DFT results

[r²SCAN] MnScInS4 (Imma): 3p orbital population per S atom (occupied states) = 4.9, mean energy of the filled sulfur 3p states measured from the Fermi level = -3.25 eV
[r²SCAN] La4FeSn (P-1): 5s orbital population per Sn atom (occupied states) = 1.4, mean energy of the filled tin 5s states measured from the Fermi level = -7.11 eV, 5p orbital population per Sn atom (occupied states) = 2.9, mean energy of the filled tin 5p states measured from the Fermi level = -1.81 eV
[r²SCAN] Ca2CuHfSe5 (Cmc2_1): 3d orbital population per Cu atom (occupied states) = 9.6, mean energy of the filled copper 3d states measured from the Fermi level = -2.54 eV, 5d orbital population per Hf atom (occupied states) = 2.7, 4p orbital population per Se atom (occupied states) = 4.9, mean energy of the filled selenium 4p states measured from the Fermi level = -2.52 eV
[r2SCAN+U] PuZrF7 (P2_1): 6d orbital population per Pu atom (occupied states) = 0.9, mean energy of the filled plutonium 6d states measured from the valence band edge = -6.15 eV, 5f orbital population per Pu atom (occupied states) = 5.1, mean energy of the filled plutonium 5f states measured from the valence band edge = -0.51 eV, 4d orbital population per Zr atom (occupied states) = 1.5, mean energy of the filled zirconium 4d states measured from the valence band edge = -6.68 eV